DFT results

According to HSE06@PBE, NbW₂ReS₈ in Pmm2 (uniaxial [001] strain of +0.8%) has a calculated bandgap energy of 1.10 eV.